Calculated properties

- SiGe (Pmma): PET-MAD-S 1.6 (machine-learned potential) shear modulus (Hill average) 47.93 GPa, Young's modulus (Hill average) 119.3 GPa, Poisson's ratio (Hill average) 0.244, Vickers hardness (empirical estimate) 7.237 GPa, longitudinal speed of sound in a polycrystal 6.019 km/s, transverse speed of sound in a polycrystal 3.502 km/s
- O6Sn2TaZr (R3m, rhombohedral): MACE-MPA-0 (machine-learned potential) shear modulus (Hill average) 30.53 GPa, Young's modulus (Hill average) 82.63 GPa, Poisson's ratio (Hill average) 0.353, longitudinal speed of sound in a polycrystal 4.455 km/s, transverse speed of sound in a polycrystal 2.121 km/s, elastic Debye temperature 289.2 K
- Mo4Pd3Pt (Fmm2): MACE-MPA-0 (machine-learned potential) shear modulus (Hill average) 92.68 GPa, Young's modulus (Hill average) 245.8 GPa, Poisson's ratio (Hill average) 0.326, longitudinal speed of sound in a polycrystal 5.414 km/s, transverse speed of sound in a polycrystal 2.751 km/s, elastic Debye temperature 370.4 K
- Mg3S2Te (Immm, orthorhombic): DFT (PBEsol) shear modulus (Hill average) 42.60 GPa, Young's modulus (Hill average) 104.9 GPa, Poisson's ratio (Hill average) 0.232, longitudinal speed of sound in a polycrystal 5.798 km/s, transverse speed of sound in a polycrystal 3.426 km/s